{"compound": "β-Ga2O3", "space_group": "C2/m, #12", "system": "pair made of a Be-for-Ga substitution and a Fe-for-Ga substitution, charge -1, spin 5/2, on the Ga site with 4 O at a mean 1.84 Å and the Ga site with 6 O at a mean 2.00 Å, about C1 symmetry, nucleus: Be with 4 O at 1.65 to 1.81 Å, part of the defect, 3.17 Å from the atom with the most spin", "method": "HSE06", "isotropic ⁹Be hyperfine coupling a [MHz]": -0.29, "axial ⁹Be hyperfine coupling b (A∥ = a + 2b) [MHz]": -0.37, "quadrupole coupling eQVzz/h of ⁹Be [MHz]": 0.36, "field-gradient asymmetry η": 0.47, "net spin on the atom (in its Voronoi cell) [electrons]": 0.007, "net s spin on the atom (in its PAW sphere) [electrons]": 0.001}
{"compound": "4H-SiC", "space_group": "P63mc, #186", "system": "pair made of a Be-for-Si substitution and a P-for-C substitution, 4H polytype, charge 0, spin 1/2, on the hexagonal site of Si and the quasi-cubic site of C, about C1 symmetry, nucleus: Be with 3 C at 1.81 to 1.85 Å and 1 P at 2.12 Å, part of the defect, 2.12 Å from the atom with the most spin", "method": "HSE06", "isotropic ⁹Be hyperfine coupling a [MHz]": -5.74, "axial ⁹Be hyperfine coupling b (A∥ = a + 2b) [MHz]": -1.03, "quadrupole coupling eQVzz/h of ⁹Be [MHz]": 1.39, "field-gradient asymmetry η": 0.20, "net spin on the atom (in its Voronoi cell) [electrons]": 0.061, "net s spin on the atom (in its PAW sphere) [electrons]": 0.004}